Compound, System, Method, Remark, "Infrared intensity lost (per cell, as that of one line of the same height) [km/mol]"
"hydroxylated monoclinic HfO2(-111), with 2.3 terminal OH and 2.3 bridging OH per nm²", "loss peak (mostly the O-H stretch of hydrogen-bonded OH bonded to two Hf) in the infrared difference spectrum (after less before, reacting groups only, field normal to the surface, 20 cm-1 line width) of the step O-H* + RuCp2 → O-Ru(C5H5)* + CpH, 1.3 nm² cell", r²SCAN+rVV10, not checked against measurements; the product may have lower forms, 35
a-InGaZnO4 surface at a coverage of 6.9 OH/nm², "loss peak (mostly the O-H stretch of OH bonded to two Zn) in the infrared difference spectrum (after less before, reacting groups only, field normal to the surface, 20 cm-1 line width) of the step O-H* + TiCl4 → O-TiCl3* + HCl, in-plane cell area of 1.2 nm²", r²SCAN+rVV10, "not checked against measurements; one small patch, and a learned potential made the glass; the product may have lower forms", 21
"SiO2(101) (α-cristobalite, 4.9 single silanols/nm²)", "loss peak (mostly the umbrella of CH3 bonded to Si) in the infrared difference spectrum (after less before, reacting groups only, field normal to the surface, 20 cm-1 line width) of the step O-SiMe3* + InMe3 → O-InMe2* + SiMe4 (earlier: SiMe3(NMe2) binds at O-H and loses NMe2 as HNMe2), in-plane cell area of 1.6 nm²", r²SCAN+rVV10, not checked against measurements; the product may have lower forms, 15